HSEsol predicts that a sheet of Bi2ScIn3Sb2Te12 has a calculated Eg of 0.43 eV.

PBEsol gives PbSiGe2 [P-4m2] (+1% uniaxial strain along [110], other dimensions held) (remark: doubtful) a density of electronic states g(E) within roughly 0.2 eV on either side of the Fermi level of 0.100 states/eV per atom.